DFT results

Crystal & Space group & System & Functional & Result \\
\hline
Ca2Ag3Al & Fmmm & - & DFT (r2SCAN) & lightness (L*) 88; CIELAB a* (+ red, − green) -4; CIE b* -2; chroma C* 4 \\
PbPdSi(P2O7)2 & P21/m & - & hybrid DFT (HSE06) & calculated Eg^dir 4.21 eV; bandgap calculated with spin–orbit coupling (SOC) 4.00 eV; calculated minimum direct band gap with spin-orbit coupling 4.20 eV \\
LaYO2(O2) & Cm & - & DFT (r2SCAN) & splitting of the top two valence bands 0.02 eV \\
Zn2Ga3Sn & Cmcm & 119Sn nuclear gamma resonance (NGR) spectrum & DFT (r2SCAN) & Sn Mössbauer isomer shift with respect to CaSnO3 or SnO2 2.63 mm/s; electric quadrupole splitting at the tin nucleus 0.71 mm/s; electric field gradient (EFG) Vzz at tin nuclei -7.86 ×10²¹ V/m²; electric field gradient asymmetry η at the tin nucleus 0.78 \\